crystal & case & theory & remark & ⁶⁹Ga isotropic hyperfine coupling [MHz] & axial hyperfine coupling constant b of ⁶⁹Ga (with A∥ = a + 2b) [MHz] \\
\hline
wurtzite gallium(III) nitride & Ir_{Ga}, charge +1, spin 1/2, about Cs symmetry, nucleus: Ga with 4 N at 1.93 to 1.99 Å, 3.13 Å from the atom with the most spin, mean of 2 alike & r²SCAN on HSE06 geometries & the isotropic part lacks core polarization; in a test radical the isotropic part was over 25% off the all-electron value & -16.6 & 1.09 \\